DFT results

InGaZnO4 in the amorphous state, O atom (bonded to 2 Ga and 2 Zn; 3.23 Å from the defect) at interstitial H (charge -1; as a hydroxyl; nearest metals Zn at 2.4 Å, In at 2.6 Å, In at 2.6 Å, Zn at 2.8 Å and In at 3.2 Å) by r2SCAN (remark: such values missed their lab check; a learned potential made the glass; it may ionize in a larger cell; metals trap two of the electrons, and in HSE06 such forms are almost never as stable as charge +1; includes a lasting rearrangement of the glass) → electric quadrupole coupling constant C_Q of the O-17 nucleus -3.08 MHz, asymmetry parameter η of the electric field gradient tensor 0.71